## yttrium palladium arsenide YPdAs (space group P6_3mc, No. 186)
r2SCAN meta-GGA results
interband imaginary permittivity ε″ at 0.5 eV: 12
interband imaginary permittivity ε″ at 0.75 eV: 2.7
interband imaginary permittivity ε″ at 1 eV: 1.9
interband imaginary permittivity ε″ at 1.25 eV: 3.3
interband imaginary permittivity ε″ at 1.5 eV: 9.5
interband imaginary permittivity ε″ at 2 eV: 27

## Y2Pt4Al3 intermetallic (space group Cmce, No. 64)
r2SCAN meta-GGA results
closest Pt–Al contact distance: 2.52 Å
closest Y–Pt contact distance: 3.01 Å

## Hf4ZnGa11 intermetallic (space group P4mm, No. 99)
r2SCAN meta-GGA results
L* (CIELAB colour): 82
a* coordinate in CIELAB color space: 0.00
yellowness (b*): -1
CIE 1976 a,b chroma: 1

## cesium mercury sulfide Cs2HgS2 (space group Pbam, No. 55)
r2SCAN with spin–orbit coupling results
spin splitting ΔE_VB: 0.00 meV
valence-band spin-splitting coefficient α: 0.00 eV Å
conduction-band spin splitting: 0.00 meV
spin-splitting parameter α of the conduction band: 0.00 eV Å